Simulation summary

DFT-HSE06 run on Ag2SnTe2Se [Cmc21] finished: theoretical E_g = 0.54 eV
r2SCAN+rVV10 run on Ca₃AlSb₃ [Pnma] finished: E_f = -1.02 eV per atom
DFT-r2SCAN run on antifluorite dimagnesium germanide [Fm-3m] finished: r2SCAN phonon thermal conductivity in the a direction at room temperature from Boltzmann transport theory = 10.12 W/mK, κ_ph(300 K) parallel to b from the Peierls–Boltzmann equation at the r²SCAN level = 10.12 W/mK, lattice thermal conductivity κ_L in the c direction at room temperature from the phonon BTE with the r2SCAN functional = 10.12 W/mK, mean free path above which phonons carry half of the heat at room temperature (Boltzmann transport, r²SCAN) = 14.5 nm, average LTC at room temperature excluding isotope scattering, from r2SCAN Boltzmann transport calculations = 10.83 W/mK, fractional four-phonon contribution to the inverse lifetime of heat-carrying phonons at room temperature from Boltzmann transport theory at the r2SCAN level = 8.0 % [experiment: thermal conductivity 0.1 W/(cm K) (298 K, modulated Angström method), thermal conductivity 13 W/(m K) (298 K, undoped)]
r2SCAN+rVV10 run on Ca₂Au₃In₅ [Cmc2₁], (151)-oriented surface finished: specific surface energy = 1.01 J/m^2
Meep, on PBEsol run on Heusler Ni₂TaAl, gap: HSE06, wavelength: 365, period: 100, width: 30, height: 150 finished: wire-grid polarizer extinction ratio at 365 nm = 49.7 dB, transmission of the wire grid at 365 nm = 59 %
DFT-r2SCAN run on Fe₃Co₄Al [P4/mmm] finished: cell volume per atom = 11.4 Å3/atom
DFT-r2SCAN run on Cu2ZnSnTeSe3 [Cm] finished: shear modulus of elasticity = 26 GPa, Young's modulus = 68 GPa
DFT-r2SCAN run on HfMoO4 [Cmmm] finished: E_f = -2.83 eV per atom
DFT-r2SCAN run on La₂HfPd₉ [P4/mmm] finished: magnetic moment = 0.00 μB/atom
DFT-r2SCAN run on C15 CaPd2 [Fd-3m], (111) surface finished: workfunction = 2.82 eV
r2SCAN+rVV10 run on SrSbBr [C2/m] finished: cell volume per atom = 30.1 Å3/atom
DFT-r2SCAN run on SrAg2GeS4 [I-42m] finished: ε_∞ (r2SCAN) = 6.03